Simulation summary

HSE06 ΔSCF on r2SCAN geometries run on α-Al2O3, nearest-neighbor O_i–Hf_Al pair, charge -1, atom: O with 2 Al at 1.79 to 1.83 Å, 1 Hf at 1.99 Å and 2 O at 2.16 to 2.21 Å, 2.0 Å from the defect (remark: such values missed their lab check) finished: O 1s core-level shift relative to the perfect crystal = -1.93 eV
HSE06 ΔSCF on r2SCAN geometries run on amorphous oxide of In and Zn in the atomic ratio 1:1, O atom (of a hydroxyl; neighbours In at 2.19 Å (which has 6 O), In at 2.22 Å (6 O); H at 0.974 Å; 0.97 Å from the defect) at interstitial H (charge -1; as a hydroxyl; nearest metals Zn at 2.6 Å, Zn at 2.6 Å, In at 2.7 Å, In at 2.7 Å and Zn at 3.0 Å) (remark: a learned potential made the glass; it may ionize in a larger cell; metals trap two of the electrons, and in HSE06 such forms are almost never as stable as charge +1; includes a lasting rearrangement of the glass; without the cell's charged background, about 0.2 eV higher per unit of positive charge) finished: O 1s core-level shift (CLS) from the mean O binding energy in the pristine film = 0.83 eV